Simulation summary

Compound  Symmetry  System  Theory  Average DOS within approximately ±0.4 eV of the Fermi level [states/eV per atom]
Sn3Sb2As  I4/mmm  -  DFT (LDA)  0.472
MgScPt4Si2  Amm2  neutral Sc-on-Pt antisite (site 1 of 2), 24-atom cell  TM  0.390
BaCa3Pd  Pm-3m  -  r2SCAN+SOC  0.843
Ti2NbSb  P4/mmm  -  AM05  0.817
MgPd₆Ag₅  C2/m  neutral Ag vacancy defect (site 1 of 3), 36-atom supercell  DFT-HSE06  0.288
Ta₂Si  Pnma  Ru at the Ta position (10-fold site), 1/16 substitution  DFT-HSE06  0.385
Y₃Zn₂Al₃  Cmcm  neutral Al on the Y site (next to 5 Al, 6 Y and 4 Zn), 48-atom supercell  DFT-PBEsol  0.637
Y₃Pt₂Au₃  P31m  neutral Au interstitial, 24-atom supercell  OFR2  0.527